Simulation summary

At the r2SCAN level, S replacing N complexed with Sc replacing Ga in GaN (charge state +1) (remark: such values missed their lab check) shows a ΔEB(N 1s) relative to the perfect crystal (initial state, mean of 3 atoms 2.4 Å from the defect centre) of -0.18 eV, a ΔEB(N 1s) relative to the perfect crystal (initial state, mean of 4 atoms 3.5 Å from the defect centre) of 0.41 eV and a ΔEB(N 1s) w.r.t. perfect bulk (initial-state approx., 1 atom, 3.7 Å from defect center) of 0.84 eV.